{"compound": "monoclinic MgV3O8", "space_group": "P21/c", "method": "r²SCAN+U", "remark": "the magnetic order is undecided", "net moment [μB per atom]": 0.08}